DFT results

[r2SCAN+U] Li₂FeF₄ (P2₁/c, #14): density = 3.00 g/cm³, E_hull (compound itself excluded from the hull) = 50 meV per atom
[r2SCAN] GdZnBr₅ (I-4, #82): density = 4.62 g/cm³, cohesive energy E_c = 3.35 eV/atom
[r2SCAN+U] MnV2O7 (R-3m): maximum local moment m_max = 2.47 μB, magnetization = 0.00 T, energy change from FM to the most stable non-FM ordering = -10.5 meV per magnetic atom
[PBE] Y₂Os₃Pt (P6₃/mmc, #194), NM calculation: average volume per atom = 18.3 A^3/atom